First-principles data

* Cs3PrNd2Te6 (space group C2/m): hybrid DFT (HSE06) (remark: 4f levels left out) calculated least direct gap 2.41 eV, calculated band gap with spin-orbit coupling 1.60 eV, calculated least direct gap with spin-orbit coupling 2.29 eV
* KOs(PO4)2 (space group R-3): DFT (r2SCAN) calculated least direct gap 1.16 eV, calculated band gap with spin-orbit coupling 0.95 eV
* Na3Np3HfS8 (space group R-3m): hybrid DFT (HSE06) calculated least direct gap 1.10 eV
* Rb2PbZnCl6 (space group R-3): hybrid DFT (HSE06) calculated least direct gap 4.51 eV, calculated band gap with spin-orbit coupling 3.51 eV, calculated least direct gap with spin-orbit coupling 4.19 eV
* HgGaSeBr (space group P3m1): r2SCAN+rVV10 calculated least direct gap 2.10 eV, calculated band gap with spin-orbit coupling 1.33 eV
* K3Mo2Cl9 (space group P6_3/m): hybrid DFT (HSE06) calculated least direct gap 3.67 eV
* ScInSnF6 (space group P3m1): r2SCAN+rVV10 calculated least direct gap 3.60 eV, calculated band gap with spin-orbit coupling 3.34 eV
* BiAsS3 (space group Pnma): hybrid DFT (HSE06) calculated least direct gap 1.46 eV, calculated band gap with spin-orbit coupling 1.29 eV, calculated least direct gap with spin-orbit coupling 1.34 eV
* Na3CrSiO4(CO3) (space group P2_1/m): r2SCAN+U calculated least direct gap 3.42 eV
* CsBiGeCl6 (space group P312): hybrid DFT (HSE06) calculated least direct gap 4.07 eV, calculated band gap with spin-orbit coupling 3.21 eV, calculated least direct gap with spin-orbit coupling 3.23 eV
* Ba3CeNi2O8 (space group P-3m1): hybrid DFT (HSE06) calculated least direct gap 3.12 eV
* NaCrHfO4 (space group Imma): hybrid DFT (HSE06) calculated least direct gap 4.63 eV, calculated band gap with spin-orbit coupling 4.58 eV